DFT results

Formula  Method  Length of the Y-P bond to the dissociating ligand before dissociation [Å]  Total Wiberg-Mayer bond order to the leaving ligand  Relaxed force constant of the cleaved bond, before cleavage [N/m]  Bader fragment charge of the leaving ligand before dissociation [e]  De (frozen fragment geometries) [kJ/mol]
gas-phase reaction YCp3(PMe3) → YCp3 + PMe3  PBE0-D3(BJ)  2.888  0.47  66  0.07  114